DFT-r2SCAN gives La₂CoNiGe₄ [Amm2, No. 38] a C11 of 178 GPa, a C12 of 56.0 GPa, a C13 of 71.4 GPa, a C22 of 152 GPa, a C23 of 62.1 GPa and a C33 of 166 GPa.

r2SCAN+rVV10 gives K₂SnS₄ [C2/m, No. 12] a density of states effective mass for electrons of 1.5 mₑ, a conduction-band effective DOS at 300 K of 4.4e+19 per cm³, an energy separation to the next conduction band of 0.22 eV, a m_h* of 0.97 mₑ, a density-of-states mass m_d* for holes of 2.5 mₑ and a 300 K effective density of valence-band states N_V of 9.9e+19 per cm³.

DFT-r2SCAN predicts that Ba2PuO5 [C2/c] has an average electron effective mass of 8.20 mₑ.

r2SCAN+rVV10 gives Tl₄Nd₃DyS₈ [R3̄m, No. 166] an enthalpy of formation of -1.69 eV atom⁻¹.

DFT-r2SCAN predicts that Ni6In2C [P4/mmm] has a shortest Ni–C bond length of 1.88 Å and a shortest Ni–In bond length of 2.60 Å.

DFT-r2SCAN predicts that LaPd2Ga2 [I4/mmm] has a rigidity modulus of 20.9 GPa, a modulus of elasticity of 58.5 GPa, a Poisson's ratio ν of 0.40, a D_calc of 8.27 g/cm³, a K of 99.3 GPa and an A_U of 0.70.

r2SCAN+U predicts that CrUO₄ [Pbcn, No. 60] has an average electron effective mass of 8.90 mₑ.

DFT-r2SCAN gives Ca₄PtZn [C2/c, No. 15] a real permittivity ε′ at 633 nm of -10 and an imaginary relative permittivity (2nk) at 633 nm of 8.1.

r2SCAN+rVV10 gives Ba₂Ag₄GeBi₃ [P4̄m2, No. 115] a per-atom electron population of the occupied Ge(4p) states of 3.1, an E_F-referenced center of mass of the occupied Ge 4p partial DOS of -2.33 eV, a per-atom electron population of the occupied Bi(6s) states of 1.8, an E_F-referenced center of mass of the occupied Bi 6s partial DOS of -11.06 eV, a per-atom electron population of the occupied Bi(6p) states of 4.1 and an E_F-referenced center of mass of the occupied Bi 6p partial DOS of -2.48 eV.

DFT-r2SCAN gives HoPt [Pnma, No. 62] an average Bader volume of Ho of 15.8 Å^3 and an average Bader volume of Pt of 27.1 Å^3.

DFT-r2SCAN gives V₈Ge₂C₃N₃ [P3̄m1, No. 164] an average Bader volume of V of 8.4 Å^3, an average Bader volume of Ge of 18.6 Å^3, an average Bader volume of C of 10.6 Å^3 and an average Bader volume of N of 10.3 Å^3.

DFT-r2SCAN predicts that LiCa₂PdN [P4/mmm, No. 123] has a cell volume per atom of 18.3 Å3/atom.

DFT-r2SCAN predicts that Y₃Ir₂ [I4/mcm, No. 140] has a D_calc of 9.54 g/cm³.

r2SCAN + SOC gives YZn₃As₃ [Ama2, No. 40] a r2SCAN E_g w/ SOC of 0.44 eV.

DFT-r2SCAN predicts that Pd₈AuSn₆ [R3̄, No. 148] has a L* of 81, a CIELAB red-green coordinate a* of 2, a b* of 3 and a chroma C* of 4.

DFT-r2SCAN gives TiTa₃ [P4/mmm, No. 123] a L* of 69, a CIELAB red-green coordinate a* of 16, a b* of -1 and a chroma C* of 16.

DFT-r2SCAN gives MgPt₉Zn₂ [P4/mmm, No. 123] a per-atom electron population of the occupied Pt(5d) states of 9.0, an E_F-referenced center of mass of the occupied Pt 5d partial DOS of -3.34 eV, a per-atom electron population of the occupied Zn(3d) states of 10 and an E_F-referenced center of mass of the occupied Zn 3d partial DOS of -7.14 eV.

DFT-r2SCAN gives MgAg2Ga2 [R-3m] an unscreened free-carrier plasma energy ħω_p of 7.63 eV, a minimum principal-axis bare plasma energy ħω_p,min of 7.02 eV, a lowest plasmon energy of 11.68 eV, a plasmonic quality factor −ε_1/ε_2 at 633 nm of 0.47, a fraction of incident sunlight absorbed by an opaque specimen of 25 % and a fraction of daylight transmitted by a 10-nm-thick film of 14 %.

DFT-r2SCAN predicts that Fe5GeB2 [I4/mcm] has a per-atom electron population of the occupied B(2p) states of 2.8 and an E_F-referenced center of mass of the occupied B 2p partial DOS of -4.95 eV.

DFT-r2SCAN predicts that CaZn2(O2)(PO4)2 [Pbcn] has a calculated minimum direct band gap of 1.81 eV.

DFT-r2SCAN gives La₄Cu₂In₅ [P2/m, No. 10] a L* of 80, a CIELAB red-green coordinate a* of 0.00, a b* of 7 and a chroma C* of 7.

DFT-r2SCAN gives BaMg(SO₄)₂ [R3̄, No. 148] an in-plane (ab) electron effective mass of 0.50 mₑ and an electron m* (∥ c) of 0.53 mₑ.

r2SCAN+rVV10 predicts that InSbTe₂ [R3m, No. 160] has an average Bader volume of In of 29.9 Å^3, an average Bader volume of Sb of 25.7 Å^3 and an average Bader volume of Te of 37.6 Å^3.

DFT-r2SCAN predicts that KUTaO₆ [Imma, No. 74] has an enthalpy of formation of -3.03 eV atom⁻¹.

r2SCAN+rVV10 predicts that Cs₂RbGaBr₄ [Imma, No. 74] has a shortest Ga–Br bond length of 3.22 Å, a shortest Rb–Br bond length of 3.37 Å and a shortest Cs–Br bond length of 3.51 Å.

DFT-r2SCAN gives LaPtO₃ [P2₁/m, No. 11] a ħω_p of 1.19 eV, an rms Fermi velocity ⟨v_F²⟩^(1/2) of 1.91 ×10⁵ m/s, a ρ_0λ product of 68.9 ×10⁻¹⁶ Ω m², a minimum unscreened plasma frequency of 0.76 eV, a maximum plasma frequency of 1.60 eV and a ρ × λ (best axis) of 40.8 ×10⁻¹⁶ Ω m².

r2SCAN+rVV10 gives InCr₃VTe₈ [R3m, No. 160] a Cr-projected spin moment magnitude from a calculation with spin-orbit coupling of 3.12 Bohr magnetons, a V-projected spin moment magnitude from a calculation with spin-orbit coupling of 2.01 Bohr magnetons, a Te-projected spin moment magnitude from a calculation with spin-orbit coupling of 0.18 Bohr magnetons and a total spin magnetization with SOC of 10.18 μB per formula unit.

DFT-r2SCAN gives LaPt₂Zn [Pmmn, No. 59] a real permittivity ε′ at 633 nm of -3.1 and an imaginary relative permittivity (2nk) at 633 nm of 21.

r2SCAN shifted to the HSE06 gap + SOC predicts that ordered ZnTe₀.₂₅Se₀.₇₅ [R3m, No. 160] has a calculated absorption onset relative to the band gap of 0.74 eV, a direct optical absorption onset E_onset at 10 μm⁻¹ of 3.60 eV, a 589 nm absorption coefficient due to k-conserving transitions of 1.9 per μm and an ideal solar conversion efficiency of a 0.5 micron thick PV cell without phonon-assisted absorption of 16.3 %.

DFT-r2SCAN predicts that Rh6Zn5B [Immm] has an ε_2 at 3 eV excluding the intraband (Drude) term of 13 and an ε_2 at 5 eV excluding the intraband (Drude) term of 5.1.

DFT-r2SCAN predicts that Ba₃RhAu₂ [Pnma, No. 62] has a per-atom electron population of the occupied Ba(5p) states of 6.0, an E_F-referenced center of mass of the occupied Ba 5p partial DOS of -14.07 eV, a per-atom electron population of the occupied Rh(4d) states of 9.0, an E_F-referenced center of mass of the occupied Rh 4d partial DOS of -1.47 eV, a per-atom electron population of the occupied Au(5d) states of 9.8 and an E_F-referenced center of mass of the occupied Au 5d partial DOS of -4.53 eV.

r2SCAN+U gives NaNiFeF6 [P-31c] a bulk modulus divided by modulus of rigidity of 1.97, a speed of longitudinal sound waves of 4.68 km/s, a shear-wave speed c_s of 2.57 km/s, a mean acoustic wave velocity of 2.87 km/s, a Debye characteristic temperature of 367 K and a minimum lattice thermal conductivity κ_min of 1.0 W m⁻¹ K⁻¹.